| compound | space group | system | method | remark | result |
|---|---|---|---|---|---|
| ordered CdCu₂S₁.₅Se₁.₅ | P3m1 | - | rVV10 | doubtful: it includes the strain energy of another functional's geometry | ΔHf -0.27 eV/atom |
| MgGe2HgTe4 | P2/m | on the lattice of MgSn2HgTe4 | r2SCAN | - | lowest zone-center optical phonon frequency (negative if imaginary) -77.86 cm-1 |